Computed values

compound & space group & theory & average volume per atom [Å3/atom] \\
\hline
GaGe$_{2}$In$_{2}$ScTe$_{6}$ & C2 & DFT (PBEsol) & 27 \\